First-principles data

[r2SCAN+rVV10] Pd_2 cluster on Ru(0001) with a 1/4 ML (2×2) O overlayer in hcp hollow sites, lowest-energy structure lying parallel to the surface (remark: the slab's magnetism may be an artefact): shortest Pd-Pd bond length in the cluster = 2.73 Å, shortest distance to a surface Ru atom = 2.58 Å, total Bader charge of the cluster = -0.07 e, Hirshfeld net spin population N↑ − N↓ of the cluster = 0.0 μB, adhesion energy of the cluster to the support, without cluster relaxation energy (positive = attractive) = 6.15 eV
[r2SCAN+rVV10] Pd_5 on TiN(111) whose next N layer is fully replaced by NH, most favorable stacked or standing-up configuration (remark: an idealized termination): shortest Pd-Pd bond length in the cluster = 2.55 Å, shortest distance to a surface H atom = 2.03 Å, total Bader charge of the cluster = -0.05 e, Hirshfeld net spin population N↑ − N↓ of the cluster = 1.6 μB, adhesion energy of the cluster to the support, without cluster relaxation energy (positive = attractive) = 2.60 eV
[r2SCAN+rVV10] a 4-atom Pd cluster on monolayer h-BN, lowest heaped or upright form: shortest Pd-Pd bond length in the cluster = 2.53 Å, shortest distance to a surface N atom = 2.38 Å, total Bader charge of the cluster = 0.06 e, Hirshfeld net spin population N↑ − N↓ of the cluster = 1.8 μB, adhesion energy of the cluster to the support, without cluster relaxation energy (positive = attractive) = 1.83 eV
[r2SCAN+rVV10] clean GaN(10-10) surface with an adsorbed Pd_5 cluster, most favorable stacked or standing-up configuration: shortest Pd-Pd bond length in the cluster = 2.53 Å, shortest distance to a surface N atom = 2.18 Å, total Bader charge of the cluster = -0.02 e, Hirshfeld net spin population N↑ − N↓ of the cluster = 0.1 μB, adhesion energy of the cluster to the support, without cluster relaxation energy (positive = attractive) = 7.92 eV
[r2SCAN+rVV10] a 3-atom Pd cluster on α-cristobalite SiO2(101) with 4.9 single silanols per nm², lowest heaped or upright form: shortest Pd-Pd bond length in the cluster = 2.43 Å, shortest distance to a surface O atom = 2.24 Å, total Bader charge of the cluster = 0.06 e, Hirshfeld net spin population N↑ − N↓ of the cluster = 0.0 μB, adhesion energy of the cluster to the support, without cluster relaxation energy (positive = attractive) = 1.73 eV
[r2SCAN+rVV10] Pd_4 cluster on the clean α-Al2O3(0001) surface, most favorable stacked or standing-up configuration: shortest Pd-Pd bond length in the cluster = 2.53 Å, shortest distance to a surface O atom = 2.18 Å, total Bader charge of the cluster = -0.21 e, Hirshfeld net spin population N↑ − N↓ of the cluster = 1.9 μB, adhesion energy of the cluster to the support, without cluster relaxation energy (positive = attractive) = 3.38 eV